Computed values

When gaseous TiHF (name: fluorohydridotitanium) is calculated with binary-encounter-Bethe (BEB) theory on G0W0 levels//ωB97X-D3(BJ) (remark: not checked against measurements), the 8 eV total electron ionisation (EI) cross-section is 0.0181 Å², the 10 eV total electron ionisation (EI) cross-section is 0.218 Å², the 12 eV total electron ionisation (EI) cross-section is 0.674 Å², the 15 eV total electron ionisation (EI) cross-section is 1.41 Å², the 20 eV total electron ionisation (EI) cross-section is 2.71 Å² and the 30 eV total electron ionisation (EI) cross-section is 4.28 Å². When gaseous Ni(dmae)2 (name: bis(2-dimethylaminoethoxo)nickel) is calculated with binary-encounter-Bethe (BEB) theory on G0W0 levels//ωB97X-D3(BJ) (remark: not checked against measurements), the 8 eV total electron ionisation (EI) cross-section is 0.117 Å², the 10 eV total electron ionisation (EI) cross-section is 0.897 Å², the 12 eV total electron ionisation (EI) cross-section is 2.26 Å², the 15 eV total electron ionisation (EI) cross-section is 5.45 Å², the 20 eV total electron ionisation (EI) cross-section is 12.8 Å² and the 30 eV total electron ionisation (EI) cross-section is 23.9 Å². When gaseous Sc(MeCp) (name: (methylcyclopentadienyl)scandium) is calculated with binary-encounter-Bethe (BEB) theory on G0W0 levels//ωB97X-D3(BJ) (remark: not checked against measurements), the 8 eV total electron ionisation (EI) cross-section is 1.47 Å², the 10 eV total electron ionisation (EI) cross-section is 2.94 Å², the 12 eV total electron ionisation (EI) cross-section is 4.38 Å², the 15 eV total electron ionisation (EI) cross-section is 6.73 Å², the 20 eV total electron ionisation (EI) cross-section is 10.8 Å² and the 30 eV total electron ionisation (EI) cross-section is 16.1 Å². When gaseous Ni(CO)2(OH2) (name: aquadicarbonylnickel) is calculated with binary-encounter-Bethe (BEB) theory on Hartree-Fock orbitals with an ωB97M-V threshold (remark: not checked against measurements; its ionization threshold is unsure), the 8 eV total electron ionisation (EI) cross-section is 0.0595 Å², the 10 eV total electron ionisation (EI) cross-section is 0.335 Å², the 12 eV total electron ionisation (EI) cross-section is 0.692 Å² and the 15 eV total electron ionisation (EI) cross-section is 1.28 Å². When gaseous AlMePh (name: methyl(phenyl)aluminium) is calculated with binary-encounter-Bethe (BEB) theory on G0W0 levels//ωB97X-D3(BJ) (remark: not checked against measurements), the 8 eV total electron ionisation (EI) cross-section is 0.128 Å², the 10 eV total electron ionisation (EI) cross-section is 0.833 Å², the 12 eV total electron ionisation (EI) cross-section is 2.14 Å², the 15 eV total electron ionisation (EI) cross-section is 4.77 Å², the 20 eV total electron ionisation (EI) cross-section is 9.56 Å² and the 30 eV total electron ionisation (EI) cross-section is 16.0 Å². We ran binary-encounter-Bethe (BEB) theory on G0W0 levels//ωB97X-D3(BJ) on gaseous CoH(iPr-amd) (name: (N,N'-diisopropylacetamidinato)hydridocobalt) (remark: not checked against measurements) and found that its 8 eV total electron ionisation (EI) cross-section is 0.0262 Å², its 10 eV total electron ionisation (EI) cross-section is 0.522 Å², its 12 eV total electron ionisation (EI) cross-section is 1.41 Å², its 15 eV total electron ionisation (EI) cross-section is 4.14 Å², its 20 eV total electron ionisation (EI) cross-section is 10.4 Å² and its 30 eV total electron ionisation (EI) cross-section is 19.9 Å². We ran binary-encounter-Bethe (BEB) theory on Hartree-Fock orbitals with an ωB97M-V threshold on gaseous ScH(NEtMe)2 (name: bis(ethylmethylamido)hydridoscandium) (remark: not checked against measurements) and found that its 8 eV total electron ionisation (EI) cross-section is 0.0298 Å², its 10 eV total electron ionisation (EI) cross-section is 0.559 Å², its 12 eV total electron ionisation (EI) cross-section is 1.60 Å², its 15 eV total electron ionisation (EI) cross-section is 3.89 Å², its 20 eV total electron ionisation (EI) cross-section is 9.18 Å² and its 30 eV total electron ionisation (EI) cross-section is 17.0 Å². When gaseous MoO(Me-amd)2 (name: bis(N,N'-dimethylacetamidinato)oxomolybdenum) is calculated with binary-encounter-Bethe (BEB) theory on G0W0 levels//ωB97X-D3(BJ) (remark: not checked against measurements), the 8 eV total electron ionisation (EI) cross-section is 0.774 Å², the 10 eV total electron ionisation (EI) cross-section is 2.02 Å², the 12 eV total electron ionisation (EI) cross-section is 3.84 Å², the 15 eV total electron ionisation (EI) cross-section is 7.74 Å², the 20 eV total electron ionisation (EI) cross-section is 16.1 Å² and the 30 eV total electron ionisation (EI) cross-section is 28.1 Å². We ran binary-encounter-Bethe (BEB) theory on G0W0 levels//ωB97X-D3(BJ) on gaseous Mo(acac)3 (name: tris(acetylacetonato)molybdenum) (remark: not checked against measurements) and found that its 8 eV total electron ionisation (EI) cross-section is 0.397 Å², its 10 eV total electron ionisation (EI) cross-section is 1.80 Å², its 12 eV total electron ionisation (EI) cross-section is 4.11 Å², its 15 eV total electron ionisation (EI) cross-section is 9.17 Å², its 20 eV total electron ionisation (EI) cross-section is 20.8 Å² and its 30 eV total electron ionisation (EI) cross-section is 37.7 Å². We ran binary-encounter-Bethe (BEB) theory on Hartree-Fock orbitals with an ωB97M-V threshold on gaseous Co2(CO)8 (name: dicobalt octacarbonyl) (remark: not checked against measurements; its ionization threshold is unsure) and found that its 8 eV total electron ionisation (EI) cross-section is 0.115 Å², its 10 eV total electron ionisation (EI) cross-section is 0.750 Å², its 12 eV total electron ionisation (EI) cross-section is 1.35 Å², its 15 eV total electron ionisation (EI) cross-section is 2.31 Å² and its 20 eV total electron ionisation (EI) cross-section is 4.99 Å². When gaseous Ge(NMe2)2 (name: bis(dimethylamido)germanium) is calculated with binary-encounter-Bethe (BEB) theory on G0W0 levels//ωB97X-D3(BJ) (remark: not checked against measurements), the 8 eV total electron ionisation (EI) cross-section is 0.0186 Å², the 10 eV total electron ionisation (EI) cross-section is 0.739 Å², the 12 eV total electron ionisation (EI) cross-section is 1.84 Å², the 15 eV total electron ionisation (EI) cross-section is 3.97 Å², the 20 eV total electron ionisation (EI) cross-section is 8.67 Å² and the 30 eV total electron ionisation (EI) cross-section is 15.3 Å². When gaseous Zr(NEtMe)3 (name: tris(ethylmethylamido)zirconium) is calculated with binary-encounter-Bethe (BEB) theory on G0W0 levels//ωB97X-D3(BJ) (remark: not checked against measurements), the 8 eV total electron ionisation (EI) cross-section is 0.947 Å², the 10 eV total electron ionisation (EI) cross-section is 2.57 Å², the 12 eV total electron ionisation (EI) cross-section is 4.43 Å², the 15 eV total electron ionisation (EI) cross-section is 8.73 Å², the 20 eV total electron ionisation (EI) cross-section is 17.8 Å² and the 30 eV total electron ionisation (EI) cross-section is 30.3 Å². We ran binary-encounter-Bethe (BEB) theory on G0W0 levels//ωB97X-D3(BJ) on gaseous Ga(NH2)2 (name: diamidogallium) (remark: not checked against measurements) and found that its 8 eV total electron ionisation (EI) cross-section is 0.00748 Å², its 10 eV total electron ionisation (EI) cross-section is 0.285 Å², its 12 eV total electron ionisation (EI) cross-section is 0.963 Å², its 15 eV total electron ionisation (EI) cross-section is 2.02 Å², its 20 eV total electron ionisation (EI) cross-section is 3.89 Å² and its 30 eV total electron ionisation (EI) cross-section is 6.41 Å². We ran binary-encounter-Bethe (BEB) theory on G0W0 levels//ωB97X-D3(BJ) on gaseous NbO2 (name: niobium dioxide) (remark: not checked against measurements) and found that its 8 eV total electron ionisation (EI) cross-section is 0.0159 Å², its 10 eV total electron ionisation (EI) cross-section is 0.292 Å², its 12 eV total electron ionisation (EI) cross-section is 0.653 Å², its 15 eV total electron ionisation (EI) cross-section is 1.82 Å², its 20 eV total electron ionisation (EI) cross-section is 3.68 Å² and its 30 eV total electron ionisation (EI) cross-section is 5.97 Å². We ran binary-encounter-Bethe (BEB) theory on G0W0 levels//ωB97X-D3(BJ) on gaseous TiF (name: titanium monofluoride) (remark: not checked against measurements) and found that its 8 eV total electron ionisation (EI) cross-section is 0.243 Å², its 10 eV total electron ionisation (EI) cross-section is 0.891 Å², its 12 eV total electron ionisation (EI) cross-section is 1.45 Å², its 15 eV total electron ionisation (EI) cross-section is 2.20 Å², its 20 eV total electron ionisation (EI) cross-section is 3.38 Å² and its 30 eV total electron ionisation (EI) cross-section is 4.72 Å². We ran binary-encounter-Bethe (BEB) theory on G0W0 levels//ωB97X-D3(BJ) on gaseous ScH (name: scandium monohydride) (remark: not checked against measurements; a ground state's spin is unsure; spin-contaminated) and found that its 8 eV total electron ionisation (EI) cross-section is 0.714 Å², its 10 eV total electron ionisation (EI) cross-section is 1.47 Å², its 12 eV total electron ionisation (EI) cross-section is 2.40 Å², its 15 eV total electron ionisation (EI) cross-section is 3.51 Å², its 20 eV total electron ionisation (EI) cross-section is 4.71 Å² and its 30 eV total electron ionisation (EI) cross-section is 5.77 Å². We ran binary-encounter-Bethe (BEB) theory on G0W0 levels//ωB97X-D3(BJ) on gaseous VCp2 (name: bis(cyclopentadienyl)vanadium) (remark: not checked against measurements) and found that its 8 eV total electron ionisation (EI) cross-section is 0.229 Å², its 10 eV total electron ionisation (EI) cross-section is 1.39 Å², its 12 eV total electron ionisation (EI) cross-section is 3.09 Å², its 15 eV total electron ionisation (EI) cross-section is 6.39 Å², its 20 eV total electron ionisation (EI) cross-section is 12.4 Å² and its 30 eV total electron ionisation (EI) cross-section is 21.0 Å². We ran binary-encounter-Bethe (BEB) theory on G0W0 levels//ωB97X-D3(BJ) on gaseous SnMeEt (name: ethyl(methyl)tin) (remark: not checked against measurements) and found that its 8 eV total electron ionisation (EI) cross-section is 0.0132 Å², its 10 eV total electron ionisation (EI) cross-section is 0.748 Å², its 12 eV total electron ionisation (EI) cross-section is 1.68 Å², its 15 eV total electron ionisation (EI) cross-section is 3.44 Å², its 20 eV total electron ionisation (EI) cross-section is 6.95 Å² and its 30 eV total electron ionisation (EI) cross-section is 11.4 Å². When gaseous BMe2(AsH3) (name: (arsine)dimethylboron) is calculated with binary-encounter-Bethe (BEB) theory on G0W0 levels//ωB97X-D3(BJ) (remark: not checked against measurements), the 8 eV total electron ionisation (EI) cross-section is 0.624 Å², the 10 eV total electron ionisation (EI) cross-section is 1.14 Å², the 12 eV total electron ionisation (EI) cross-section is 1.76 Å², the 15 eV total electron ionisation (EI) cross-section is 3.45 Å², the 20 eV total electron ionisation (EI) cross-section is 7.09 Å² and the 30 eV total electron ionisation (EI) cross-section is 11.8 Å². We ran binary-encounter-Bethe (BEB) theory on G0W0 levels//ωB97X-D3(BJ) on gaseous Ni(C2Me2)(CO)3 (name: (2-butyne)tricarbonylnickel) (remark: not checked against measurements) and found that its 8 eV total electron ionisation (EI) cross-section is 0.0622 Å², its 10 eV total electron ionisation (EI) cross-section is 0.623 Å², its 12 eV total electron ionisation (EI) cross-section is 1.42 Å², its 15 eV total electron ionisation (EI) cross-section is 2.61 Å², its 20 eV total electron ionisation (EI) cross-section is 6.73 Å² and its 30 eV total electron ionisation (EI) cross-section is 13.6 Å². We ran binary-encounter-Bethe (BEB) theory on G0W0 levels//ωB97X-D3(BJ) on gaseous SnMe(NH2)2 (name: diamido(methyl)tin) (remark: not checked against measurements) and found that its 8 eV total electron ionisation (EI) cross-section is 0.0890 Å², its 10 eV total electron ionisation (EI) cross-section is 0.487 Å², its 12 eV total electron ionisation (EI) cross-section is 1.35 Å², its 15 eV total electron ionisation (EI) cross-section is 2.99 Å², its 20 eV total electron ionisation (EI) cross-section is 6.10 Å² and its 30 eV total electron ionisation (EI) cross-section is 10.2 Å². When gaseous La(NH2)(NEtMe)2 (name: amidobis(ethylmethylamido)lanthanum) is calculated with binary-encounter-Bethe (BEB) theory on G0W0 levels//ωB97X-D3(BJ) (remark: not checked against measurements), the 8 eV total electron ionisation (EI) cross-section is 0.249 Å², the 10 eV total electron ionisation (EI) cross-section is 1.57 Å², the 12 eV total electron ionisation (EI) cross-section is 3.36 Å², the 15 eV total electron ionisation (EI) cross-section is 7.04 Å², the 20 eV total electron ionisation (EI) cross-section is 14.3 Å² and the 30 eV total electron ionisation (EI) cross-section is 24.3 Å². When gaseous Ru(dmpd)2 (name: bis(2,4-dimethylpentadienyl)ruthenium) is calculated with binary-encounter-Bethe (BEB) theory on Hartree-Fock orbitals with an ωB97M-V threshold (remark: not checked against measurements), the 8 eV total electron ionisation (EI) cross-section is 0.165 Å². We ran binary-encounter-Bethe (BEB) theory on G0W0 levels//ωB97X-D3(BJ) on gaseous Ta(NtBu)(NMe2)3 (name: (tert-butylimido)tris(dimethylamido)tantalum) (remark: not checked against measurements) and found that its 8 eV total electron ionisation (EI) cross-section is 0.0801 Å², its 10 eV total electron ionisation (EI) cross-section is 1.48 Å², its 12 eV total electron ionisation (EI) cross-section is 3.35 Å², its 15 eV total electron ionisation (EI) cross-section is 8.09 Å², its 20 eV total electron ionisation (EI) cross-section is 18.5 Å² and its 30 eV total electron ionisation (EI) cross-section is 33.1 Å². We ran binary-encounter-Bethe (BEB) theory on G0W0 levels//ωB97X-D3(BJ) on gaseous Rh(MeCp)(C4H6) (name: (butadiene)(methylcyclopentadienyl)rhodium) (remark: not checked against measurements) and found that its 8 eV total electron ionisation (EI) cross-section is 0.201 Å², its 10 eV total electron ionisation (EI) cross-section is 1.59 Å², its 12 eV total electron ionisation (EI) cross-section is 3.58 Å², its 15 eV total electron ionisation (EI) cross-section is 7.42 Å², its 20 eV total electron ionisation (EI) cross-section is 14.5 Å² and its 30 eV total electron ionisation (EI) cross-section is 24.5 Å². We ran binary-encounter-Bethe (BEB) theory on Hartree-Fock orbitals with an ωB97M-V threshold on gaseous Mo(NtBu)(OH)2 (name: (tert-butylimido)dihydroxomolybdenum) (remark: not checked against measurements; a ground state's spin is unsure) and found that its 8 eV total electron ionisation (EI) cross-section is 0.269 Å² and its 10 eV total electron ionisation (EI) cross-section is 0.769 Å². We ran binary-encounter-Bethe (BEB) theory on G0W0 levels//ωB97X-D3(BJ) on gaseous GaH(NMe2) (name: (dimethylamido)hydridogallium) (remark: not checked against measurements) and found that its 8 eV total electron ionisation (EI) cross-section is 0.0191 Å², its 10 eV total electron ionisation (EI) cross-section is 0.541 Å², its 12 eV total electron ionisation (EI) cross-section is 1.18 Å², its 15 eV total electron ionisation (EI) cross-section is 2.45 Å², its 20 eV total electron ionisation (EI) cross-section is 5.15 Å² and its 30 eV total electron ionisation (EI) cross-section is 8.89 Å².